r²SCAN predicts that chalcopyrite CuAlSe2 has a net magnetization of 0.00 μB per atom.
r2SCAN+rVV10 predicts that Sc2CuSe in Cmcm, #63 has a net magnetization of 0.00 μB per atom.
r2SCAN+rVV10 predicts that β-CsBiS2 has a net magnetization of 0.00 μB per atom.
r2SCAN+rVV10 predicts that FeSi4P4 in P1, #1 has a net magnetization of 0.00 μB per atom.